[transition-state theory on rev-vdW-DF2//r2SCAN+rVV10 (no better than guessing on published processes)] bare Ru(0001) vs. hydroxylated monoclinic ZrO2(-111) (4.5 bridging OH nm⁻²), initial uptake of bis(2,4-dimethylpentadienyl)ruthenium with no inhibitor, p_precursor = 10 Pa (remark: this method missed its lab check on sticking probabilities; first steps on ideal surfaces, not a film's selectivity; this approach missed its lab check on selectivity; uptake on Ru(0001) may be too high; uptake on ZrO2 may be too high): log10 of the uptake rate on Ru(0001) over that on ZrO2 (150 °C) = 11.5, log10 of the uptake rate on Ru(0001) over that on ZrO2 (250 °C) = 10.4, log10 of the uptake rate on Ru(0001) over that on ZrO2 (350 °C) = 9.5